Simulation summary

Crystal & System & Theory & Sc-N bond length of the adsorbed species [angstrom] & C-N bond length of the adsorbed species [angstrom] \\
\hline
Sc(N(CH3)2)3 adsorbed on Al/Sc-terminated Al3Sc(111) precovered with 3.4 CH3CH(CH2)CH3 per nm² & supercell area of 2.03 nm² & rev-vdW-DF2 & 2.02 & 1.45 \\